First-principles data

Compound	Case	Functional	Remark	Bader effective charge of the B being attacked [e]	Atoms-in-molecules (AIM) net charge of the leaving carbon [e]	Bader charge q of the attacking H from the incoming molecule [e]	net Bader charge on the transferring H [e]
amorphous SiBCN network in which 8% of the atoms are hydrogen (simulation cell Si28B24N54C8H10)	reaction B-C + H2 → B-H + H-C of one molecule with one B-C bond, at one 1.42 Å bond picked for a low product, with the attacked B bonded to 1 N and 1 C, and the leaving C to 1 B and 2 Si at angles of 117° and 125° to the bond, with the molecule beside it, before it reacts	r²SCAN+rVV10	the glass is a bond-switching model	2.06	-2.62	0.03	-0.04